We ran HSE06 on Cr3Mn3Te8 (#166) and found that its computed gap of one spin is 2.27 eV.

We ran r²SCAN on CsRb2OsO4 (I-4m2) and found that its nearest neighbours (Os–O) is 1.84 Å, its nearest neighbours (Rb–O) is 2.84 Å and its nearest neighbours (Cs–O) is 3.08 Å.

When Tl2CsSF (#11) is calculated with r2SCAN+rVV10, the energy of formation is -1.36 eV per atom.

We ran r²SCAN on SnMn6CrN2 (#123) and found that its magnetisation is 0.40 T and its spin polarisation at Fermi level is -7 %.

When SnTi3 (#223) is calculated with r²SCAN, the net moment is 0.89 μB per atom.

When Al10Fe2Sr (#63) is calculated with r²SCAN, the states at the Fermi level per eV per atom of its element (Sr 4d) is 0.20, the states at the Fermi level per eV per atom of its element (Fe 3d) is 0.82 and the states at the Fermi level per eV per atom of its element (Al 3p) is 0.15.

When Fe4ZnGe (C2/m) is calculated with r²SCAN, the field gradient Vzz (Zn) is 4.45 ×10²¹ V/m², the field gradient's asymmetry (Zn) is 0.04, the quadrupole coupling size (Zn) is 13.1 MHz, the highest NQR line (Zn) is 3.94 MHz, the field gradient Vzz (Ge) is 6.22 ×10²¹ V/m² and the field gradient's asymmetry (Ge) is 0.03.

When PaNa3Ge2Se6 (#12) is calculated with r2SCAN+rVV10, the volume is 24.4 Å³ per atom.

When Pd8Ga2Se (C2/m) is calculated with r²SCAN, the unscreened plasma energy of free electrons is 3.71 eV, the least unscreened plasma energy over polarisations is 3.03 eV, the plasmonic quality −ε1/ε2 at 633 nm is 0.07, the sunlight absorbed by an opaque piece is 42 %, the daylight through a 10 nm film is 26 % and the width of hyperbolic range is 0.00 eV.

When Al4Ga3ZnBa2 (#115) is calculated with r²SCAN, the permittivity at 633 nm (ε1) is 7.1 and the permittivity at 633 nm (ε2) is 29.

We ran r²SCAN on Hf5Ge3P (P63/mcm) and found that its plasma frequency is 3.23 eV, its rms Fermi velocity is 4.63 ×10⁵ m/s, its resistivity times mean free path is 22.5 ×10⁻¹⁶ Ω m², its lowest plasma frequency is 2.71 eV, its highest plasma frequency is 4.08 eV and its resistivity times mean free path along best axis is 14.8 ×10⁻¹⁶ Ω m².

When MoAmEu2O6 (#2) is calculated with r2SCAN+U, the electrons per atom (filled shells, Eu 5d) is 0.9, the band centre from the Fermi level (filled shells, Eu 5d) is -4.56 eV, the electrons per atom (filled shells, Eu 4f) is 6.6, the band centre from the Fermi level (filled shells, Eu 4f) is -0.53 eV, the electrons per atom (filled shells, Am 6d) is 1.3 and the band centre from the Fermi level (filled shells, Am 6d) is -4.89 eV.